Simulation summary

- Sc3InS6 [R3], (11-20) surface: r²SCAN+rVV10 (remark: a learned potential puts a cut that couldn't be used 0.38 J/m² lower) semilocal electron affinity χ = E_vac − E_C 5.02 eV, semilocal ionisation potential IP = E_vac − E_V 6.78 eV
- LaGaSe2 [Pm], (010) surface: r²SCAN+rVV10 (remark: a learned potential puts a cut that couldn't be used 0.07 J/m² lower) semilocal electron affinity χ = E_vac − E_C 3.91 eV, semilocal ionisation potential IP = E_vac − E_V 4.66 eV